First-principles data

r2SCAN meta-GGA run on Ca2ZnGe (P21/m) finished: 46 component of the elastic stiffness tensor in Voigt notation = -1.1 GPa
r2SCAN meta-GGA run on AgZnF5 (P-1) finished: 45 component of the elastic stiffness tensor in Voigt notation = -7.9 GPa, 46 component of the elastic stiffness tensor in Voigt notation = 4.3 GPa, 56 component of the elastic stiffness tensor in Voigt notation = -18.7 GPa
r2SCAN meta-GGA run on Sc5IrGa4 (P4/mmm) finished: 11 component of the elastic stiffness tensor in Voigt notation = 104 GPa, 12 component of the elastic stiffness tensor in Voigt notation = 101 GPa, 13 component of the elastic stiffness tensor in Voigt notation = 84.8 GPa, 33 component of the elastic stiffness tensor in Voigt notation = 106 GPa, 44 component of the elastic stiffness tensor in Voigt notation = 75.7 GPa, 66 component of the elastic stiffness tensor in Voigt notation = 76.9 GPa
r2SCAN meta-GGA run on ζ-Mn2N finished: 44 component of the elastic stiffness tensor in Voigt notation = 85.6 GPa, 55 component of the elastic stiffness tensor in Voigt notation = 87.7 GPa, 66 component of the elastic stiffness tensor in Voigt notation = 98.3 GPa
r2SCAN+U+rVV10 run on VOBr (Pmmn) finished: 11 component of the elastic stiffness tensor in Voigt notation = 144 GPa, 12 component of the elastic stiffness tensor in Voigt notation = 40.6 GPa, 13 component of the elastic stiffness tensor in Voigt notation = 15.9 GPa, 22 component of the elastic stiffness tensor in Voigt notation = 178 GPa, 23 component of the elastic stiffness tensor in Voigt notation = 16.7 GPa, 33 component of the elastic stiffness tensor in Voigt notation = 37.1 GPa
r2SCAN meta-GGA run on WCrMn2Fe2Al2 (P-4m2) finished: 11 component of the elastic stiffness tensor in Voigt notation = 213 GPa, 12 component of the elastic stiffness tensor in Voigt notation = 56.8 GPa, 13 component of the elastic stiffness tensor in Voigt notation = 108 GPa, 33 component of the elastic stiffness tensor in Voigt notation = 139 GPa, 44 component of the elastic stiffness tensor in Voigt notation = 109 GPa, 66 component of the elastic stiffness tensor in Voigt notation = 42.8 GPa
r2SCAN meta-GGA run on Zn2Al2S5 (P21) finished: 11 component of the elastic stiffness tensor in Voigt notation = 91.8 GPa, 12 component of the elastic stiffness tensor in Voigt notation = 18.8 GPa, 13 component of the elastic stiffness tensor in Voigt notation = 29.4 GPa, 22 component of the elastic stiffness tensor in Voigt notation = 108 GPa, 23 component of the elastic stiffness tensor in Voigt notation = 17.6 GPa, 33 component of the elastic stiffness tensor in Voigt notation = 91.6 GPa
r2SCAN+U run on BaCe2O4 (Pnma) finished: 44 component of the elastic stiffness tensor in Voigt notation = 48.7 GPa, 55 component of the elastic stiffness tensor in Voigt notation = 41.9 GPa, 66 component of the elastic stiffness tensor in Voigt notation = 40.6 GPa
r2SCAN meta-GGA run on Ti8C4O3 (C2/m) finished: 46 component of the elastic stiffness tensor in Voigt notation = 1.4 GPa
r2SCAN meta-GGA run on PaPt5 (F-43m) finished: 11 component of the elastic stiffness tensor in Voigt notation = 337 GPa, 12 component of the elastic stiffness tensor in Voigt notation = 191 GPa, 44 component of the elastic stiffness tensor in Voigt notation = 110 GPa
r2SCAN meta-GGA run on Y3Mn4Ge4 (Immm) finished: 11 component of the elastic stiffness tensor in Voigt notation = 176 GPa, 12 component of the elastic stiffness tensor in Voigt notation = 61.2 GPa, 13 component of the elastic stiffness tensor in Voigt notation = 39.7 GPa, 22 component of the elastic stiffness tensor in Voigt notation = 141 GPa, 23 component of the elastic stiffness tensor in Voigt notation = 37.4 GPa, 33 component of the elastic stiffness tensor in Voigt notation = 194 GPa
r2SCAN+rVV10 run on Rb2AgPS4 (P-1) finished: 24 component of the elastic stiffness tensor in Voigt notation = -1.3 GPa, 25 component of the elastic stiffness tensor in Voigt notation = -2.1 GPa, 26 component of the elastic stiffness tensor in Voigt notation = -7.1 GPa, 34 component of the elastic stiffness tensor in Voigt notation = -0.2 GPa, 35 component of the elastic stiffness tensor in Voigt notation = -4.0 GPa, 36 component of the elastic stiffness tensor in Voigt notation = 2.4 GPa
r2SCAN meta-GGA run on Ca2MgAl2Si3O12 (P-1) finished: 24 component of the elastic stiffness tensor in Voigt notation = -20.1 GPa, 25 component of the elastic stiffness tensor in Voigt notation = -7.9 GPa, 26 component of the elastic stiffness tensor in Voigt notation = 7.4 GPa, 34 component of the elastic stiffness tensor in Voigt notation = -12.5 GPa, 35 component of the elastic stiffness tensor in Voigt notation = -12.5 GPa, 36 component of the elastic stiffness tensor in Voigt notation = -1.2 GPa
r2SCAN meta-GGA run on La3Cu2In3 (C2/m) finished: 46 component of the elastic stiffness tensor in Voigt notation = 4.3 GPa
r2SCAN+U run on CrO(PO4) (Cc) finished: 44 component of the elastic stiffness tensor in Voigt notation = 20.4 GPa, 55 component of the elastic stiffness tensor in Voigt notation = 62.9 GPa, 66 component of the elastic stiffness tensor in Voigt notation = 67.0 GPa, 15 component of the elastic stiffness tensor in Voigt notation = -61.6 GPa, 25 component of the elastic stiffness tensor in Voigt notation = -11.5 GPa, 35 component of the elastic stiffness tensor in Voigt notation = -40.5 GPa
r2SCAN meta-GGA run on MgTi2O5 (Cmcm) finished: 11 component of the elastic stiffness tensor in Voigt notation = 206 GPa, 12 component of the elastic stiffness tensor in Voigt notation = 72.7 GPa, 13 component of the elastic stiffness tensor in Voigt notation = 101 GPa, 22 component of the elastic stiffness tensor in Voigt notation = 151 GPa, 23 component of the elastic stiffness tensor in Voigt notation = 43.4 GPa, 33 component of the elastic stiffness tensor in Voigt notation = 161 GPa